Computed values

## gas-phase reaction TaCl4(acac) → TaCl4 + acac, acac: acetylacetonato
ωB97M(2)//PBE0-D3(BJ) results
remark: not checked against measurements
ΔH_diss(298 K) of the bond: 420.8 kJ/mol

## gas-phase reaction Sc(OH)3 → Sc(OH)2 + OH
PBE0-D3(BJ) results
remark: not checked against measurements
ΔH_diss(298 K) of the bond: 509.6 kJ/mol
reaction entropy change at 298 K, 1 bar: 139 J/(mol K)

## the gas-phase reaction AuCl(PH3) → AuCl + PH3
r2SCAN-D4//PBE0-D3(BJ) results
remark: this method missed its lab check
ΔH_diss(298 K) of the bond: 251.6 kJ/mol

## gas-phase reaction SiCl(NH2)3 → SiCl(NH2)2 + NH2
r2SCAN-D4//PBE0-D3(BJ) results
remark: not checked against measurements
ΔH_diss(298 K) of the bond: 436.4 kJ/mol

## gas-phase reaction MoCl4(thf)2 → MoCl3(thf)2 + Cl, thf: tetrahydrofuran
ωB97M(2)//PBE0-D3(BJ) results
ΔH_diss(298 K) of the bond: 291.8 kJ/mol

## gas-phase reaction Cu(thd) → Cu + thd, thd: 2,2,6,6-tetramethyl-3,5-heptanedionato
PBE0-D3(BJ) results
remark: not checked against measurements
ΔH_diss(298 K) of the bond: 321.6 kJ/mol
reaction entropy change at 298 K, 1 bar: 166 J/(mol K)

## gas-phase reaction VCl3I → VCl3 + I
r2SCAN-D4//PBE0-D3(BJ) results
ΔH_diss(298 K) of the bond: 198.7 kJ/mol

## gas-phase reaction ReCl2 → ReCl + Cl
PBE0-D3(BJ) results
remark: a ground state's spin is unsure
ΔH_diss(298 K) of the bond: 474.8 kJ/mol
reaction entropy change at 298 K, 1 bar: 125 J/(mol K)

## gas-phase reaction ScCl2(NiPr2) → ScCl2 + NiPr2
CCSD(T)//PBE0-D3(BJ) results
remark: not checked against measurements
ΔH_diss(298 K) of the bond: 405.8 kJ/mol

## gas-phase reaction Ga(dmap) → Ga + dmap, dmap: 1-dimethylamino-2-propoxo
ωB97M(2)//PBE0-D3(BJ) results
remark: not checked against measurements
ΔH_diss(298 K) of the bond: 440.1 kJ/mol

## gas-phase reaction BMe2(tBu) → BMe2 + tBu
PBE0-D3(BJ) results
remark: not checked against measurements
ΔH_diss(298 K) of the bond: 366.3 kJ/mol
reaction entropy change at 298 K, 1 bar: 197 J/(mol K)

## gas-phase reaction LuI3 → LuI2 + I
r2SCAN-D4//PBE0-D3(BJ) results
remark: not checked against measurements
ΔH_diss(298 K) of the bond: 369.1 kJ/mol